DFT results

Crystal  Space group  System  Functional  DOS within ~0.4 eV of EF [states/eV per atom]
Hf₃C₂Si  P6₃/mmc, #194  neutral vacant Si site (Va(Si)), cell size N_atoms = 36  HSE06  0.227